First-principles data

r2SCAN run on NbNi5 (F-43m, no. 216) finished: local magnetic moment on Nb = -0.07 μ_B
r2SCAN+U run on K3Ca2NpO6 (C2/m, no. 12) finished: local magnetic moment on Np = 1.87 μ_B
r2SCAN run on Ti4TaCo5 (P4/mmm, no. 123) finished: local magnetic moment on Ta = 0.17 μ_B
r2SCAN+U run on AlTi2O5 (Cmcm, no. 63) finished: local magnetic moment on Ti = 0.34 μ_B
r2SCAN run on ScMnPdPt (F-43m) finished: local magnetic moment on Mn = 4.22 μ_B, local magnetic moment on Pd = 0.14 μ_B, local magnetic moment on Pt = 0.19 μ_B
r2SCAN run on ScZr3Al8 (R3m, no. 160) finished: local magnetic moment on Sc = 0.07 μ_B
r2SCAN run on Eu2RhH7 (C2/c) finished: local magnetic moment on Rh = 0.06 μ_B
r2SCAN run on Sr2RhO4 (I4_1/acd, no. 142) finished: local magnetic moment on Rh = 0.52 μ_B
r2SCAN run on AcPtSnO6 (P-31c, no. 163) finished: local magnetic moment on Pt = 0.31 μ_B, local magnetic moment on O = 0.09 μ_B
r2SCAN run on CaNpTcO6 (P-31c, no. 163) finished: local magnetic moment on Np = 1.29 μ_B, local magnetic moment on Tc = 1.55 μ_B
r2SCAN run on Ca4Pu3ZrN8 (R-3m, no. 166) finished: local magnetic moment on Pu = 3.67 μ_B, local magnetic moment on Zr = 0.05 μ_B
r2SCAN+U run on Pu7PBr12 (R-3, no. 148) finished: local magnetic moment on P = -0.15 μ_B
r2SCAN run on TaCo9Al2 (P4/mmm, no. 123) finished: local magnetic moment on Ta = -0.22 μ_B, local magnetic moment on Al = -0.05 μ_B
r2SCAN run on Li2CaPaF8 (I-4) finished: local magnetic moment on Pa = 0.82 μ_B
r2SCAN run on BiTi4S8 (F-43m, no. 216) finished: local magnetic moment on Ti = 0.59 μ_B
r2SCAN run on Ag5Bi2O6 (P-31m) finished: local magnetic moment on O = 0.06 μ_B
r2SCAN+U run on CaCrNpO6 (P-31c, no. 163) finished: local magnetic moment on Cr = 2.34 μ_B, local magnetic moment on Np = 0.23 μ_B
r2SCAN run on CrRh4 (I4/m, no. 87) finished: local magnetic moment on Cr = 2.74 μ_B, local magnetic moment on Rh = -0.30 μ_B
r2SCAN+rVV10 run on Pu2NSCl2 (Pmc21) finished: local magnetic moment on N = -0.28 μ_B, local magnetic moment on S = -0.11 μ_B
r2SCAN run on TaCoP (Pnma, no. 62) finished: local magnetic moment on Ta = 0.05 μ_B, local magnetic moment on Co = 0.71 μ_B
r2SCAN run on MnNi2PdN (P4/mmm, no. 123) finished: local magnetic moment on Mn = 3.30 μ_B, local magnetic moment on Ni = 0.50 μ_B, local magnetic moment on Pd = 0.31 μ_B, local magnetic moment on N = -0.07 μ_B
r2SCAN+U run on CeZrF7 (P2_1, no. 4) finished: local magnetic moment on Ce = 0.94 μ_B
r2SCAN run on SrCaNi4 (F-43m) finished: local magnetic moment on Ni = 0.21 μ_B
r2SCAN run on Y3InO (P6_3/mmc, no. 194) finished: local magnetic moment on Y = 0.15 μ_B, local magnetic moment on In = -0.09 μ_B
r2SCAN+U run on NaLi2CeCl6 (R3, no. 146) finished: local magnetic moment on Ce = 0.99 μ_B
r2SCAN+U run on YCrW2O8 (P2/c, no. 13) finished: local magnetic moment on Cr = 2.56 μ_B, local magnetic moment on W = 0.41 μ_B
r2SCAN run on FePd3Au2 (Cmmm, no. 65) finished: local magnetic moment on Fe = 3.54 μ_B
r2SCAN+rVV10 run on Tl2Pb3PaSe6 (C2/m, no. 12) finished: local magnetic moment on Pa = 0.98 μ_B
r2SCAN+rVV10 run on Rb3Sc2US6 (C2/m) finished: local magnetic moment on Sc = 0.07 μ_B, local magnetic moment on U = 2.47 μ_B
r2SCAN+U+rVV10 run on Na2TlVCl6 (P1, no. 1) finished: local magnetic moment on V = 1.76 μ_B
r2SCAN run on BaMg2RhIn (P4/mmm, no. 123) finished: local magnetic moment on Ba = 0.09 μ_B, local magnetic moment on Rh = 0.09 μ_B
r2SCAN run on Hf6GaSn (Pm-3) finished: local magnetic moment on Hf = 0.05 μ_B